1. Ge dangling bond (backed by three O) with added H near the interface of nitrided GeO2 on Ge(001), 5.1 Å deep in a-GeO2, measured from interface 1: r2SCAN meta-GGA (remark: one site in one model; the defect moves or rebonds away from this site; a lower structure may be missing; not checked against measurements) binding energy (positive if bound) relative to interstitial H 5.1 Å into the amorphous GeO2 (Fermi level at the VBM of Ge) 1.26 eV, binding energy (positive if bound) relative to interstitial H 5.1 Å into the amorphous GeO2 (Fermi level at mid-gap of Ge) 1.45 eV